{"formula": "wurtzite AlN", "sg": "P63mc", "case": "Mn on Al's site, charge +2, 2 unpaired electrons", "xc": "HSE06 hybrid DFT", "distance from Mn to N (the 3 nearest N) [Å]": 1.80, "stretching force constant between Mn and N (the 3 nearest N) [eV/Å²]": 12.5, "distance from Mn to N (the 4th nearest N) [Å]": 1.81, "stretching force constant between Mn and N (the 4th nearest N) [eV/Å²]": 11.4}